1. amorphous InGaZnO4 quenched at 270 K/ps, Zn atom (bonded to 5 O at 1.94 to 2.46 Å), no defects, quench #2: r2SCAN with semicore states (remark: such values missed their lab check; a learned potential made the glass) quadrupole coupling C_Q of ⁶⁷Zn -23.1 MHz